Computed values

Calculations on TaS2 (tantalum disulfide) (R-3m) with rev-vdW-DF2 yield an average DOS within approximately ±0.2 eV of the Fermi level of 0.506 states/eV per atom.
With SCAN, we obtain for Ca6AlSnO2 (Fm-3m) an average DOS within approximately ±0.2 eV of the Fermi level of 0.572 states/eV per atom.